r2SCAN meta-GGA run on amorphous InGaZnO4 (cooled at 270 K/ps), O atom (bonded to 3 Ga and 1 Zn; to 2 Ga and 1 Zn without the defect; 3.66 Å from the defect) at interstitial H (charge -1; as a hydroxyl; nearest metals Zn at 2.3 Å, In at 2.5 Å, In at 2.6 Å, In at 2.7 Å and In at 2.9 Å) (remark: not checked against measurements; a learned potential made the glass; metals trap two of the electrons, and in HSE06 such forms are almost never as stable as charge +1; without the cell's charged background, about 0.2 eV higher per unit of positive charge; with the core hole its sign may differ) finished: initial-state O 1s binding-energy shift (relative to its element's mean in the defect-free film) = 0.54 eV, initial-state O 1s binding-energy shift (relative to the same atom without the defect) = -0.04 eV